Simulation summary

orthorhombic ZnHfN2 (001) surface [Pna21] by r2SCAN+rVV10 (remark: may be polar) -> surface energy per unit area 2.18 J/m²
Na2Ge3P3 [C2/m] by HSE06 -> computed bandgap energy 1.72 eV
orthorhombic lutetium molybdate by r2SCAN -> electron self-trapping energy 0.71 eV, depth of the electron polaron state below the conduction band minimum 1.82 eV
tetragonal RbSr2Nb3O10 [P4/mmm] by DD-RSH-CAM with spin-orbit coupling -> computed bandgap energy 4.17 eV